B2GP-PLYP-D3(BJ)//ωB97X-D3(BJ) gives gaseous MoCl2I (name: dichloroiodomolybdenum) (remark: not checked against measurements) an adiabatic ionisation energy of 8.49 eV and an AEA of 2.55 eV.
B2GP-PLYP-D3(BJ)//ωB97X-D3(BJ) predicts that gaseous CdMe2 (name: dimethylcadmium) (remark: not checked against measurements) has an adiabatic ionisation energy of 8.48 eV.
CCSD(T)//ωB97X-D3(BJ) predicts that gaseous NI3 (name: nitrogen triiodide) (remark: not checked against measurements) has an adiabatic ionisation energy of 8.29 eV, a VEA of 2.02 eV, an AEA of 2.61 eV and a negative-ion vertical detachment energy of 2.53 eV.
B2GP-PLYP-D3(BJ)//ωB97X-D3(BJ) predicts that gaseous Pt(CO)4 (name: tetracarbonylplatinum) (remark: this method's mean absolute error is over its lab check's limit) has an adiabatic ionisation energy of 8.51 eV.
ωB97M-V//ωB97X-D3(BJ) gives gaseous AlMe2(SMe2) (name: (dimethyl sulfide)dimethylaluminium) (remark: not checked against measurements) an adiabatic ionisation energy of 4.74 eV.
r2SCAN-D4//ωB97X-D3(BJ) predicts that gaseous FeH(CO)2 (name: dicarbonylhydridoiron) (remark: not checked against measurements; a ground state's spin is unsure; a structure keeps a stray imaginary mode) has an adiabatic ionisation energy of 7.54 eV.
ωB97M-V//ωB97X-D3(BJ) gives gaseous CHBr3 (name: tribromomethane) (remark: not checked against measurements) an adiabatic ionisation potential (AIP) for forming the rearranged cation of 10.11 eV and an AEA of 1.04 eV.
PBE0-D3(BJ)//ωB97X-D3(BJ) gives gaseous FeCpMe(CO) (name: carbonyl(cyclopentadienyl)(methyl)iron) (remark: not checked against measurements; a ground state's spin is unsure) an adiabatic ionisation energy of 7.07 eV.
r2SCAN-D4//ωB97X-D3(BJ) predicts that gaseous GaMe2(CH2SiMe3) (name: dimethyl(trimethylsilylmethyl)gallium) (remark: not checked against measurements) has an adiabatic ionisation energy of 7.85 eV.
r2SCAN-D4//ωB97X-D3(BJ) predicts that gaseous BH2Br (name: bromoborane) has an adiabatic ionisation energy of 10.57 eV.
ωB97M-V//ωB97X-D3(BJ) gives gaseous PtBr (name: platinum monobromide) (remark: not checked against measurements) an adiabatic ionisation energy of 9.34 eV.
r2SCAN-D4//ωB97X-D3(BJ) predicts that gaseous Si2Cl6 (name: hexachlorodisilane (HCDS)) has an adiabatic ionisation energy of 9.50 eV.
ωB97M-V//ωB97X-D3(BJ) gives gaseous ZnMe(PH3) (name: methyl(phosphine)zinc) (remark: not checked against measurements) an adiabatic ionisation energy of 5.27 eV.
r2SCAN-D4//ωB97X-D3(BJ) gives gaseous C2F4 (name: tetrafluoroethylene) an adiabatic ionisation energy of 9.55 eV.
r2SCAN-D4//ωB97X-D3(BJ) predicts that gaseous BH(NHMe)2 (name: bis(methylamino)borane) (remark: not checked against measurements) has an adiabatic ionisation energy of 7.83 eV.
CCSD(T)//ωB97X-D3(BJ) predicts that gaseous NBr3 (name: nitrogen tribromide) (remark: not checked against measurements) has an adiabatic ionisation energy of 9.15 eV, a VEA of 1.59 eV, an AEA of 2.42 eV and a negative-ion vertical detachment energy of 3.33 eV.